Zn3NCl3 [Pm-3m]; GGA-PBE (remark: doubtful); DOS within ~0.2 eV of EF: 0.023 states/eV per atom
ordered AlAs0.5Sb0.5 [R3m]; r2SCAN meta-GGA; cell volume per atom: 26.1 Å^3/atom
BiGaNi3 [P-6m2]; MACE-MPA-0 (machine-learned potential); GH: 31.00 GPa; Young's modulus E in the Hill approximation: 85.16 GPa; elastic modulus C11: 166.8 GPa; elastic modulus C12: 108.9 GPa; elastic modulus C13: 59.12 GPa; elastic modulus C33: 222.0 GPa
AuO2 [Fd-3m]; r2SCAN+rVV10 (remark: doubtful: it includes the strain energy of another functional's geometry); relative total energy (Cmcm phase taken as zero): 124.3 meV per atom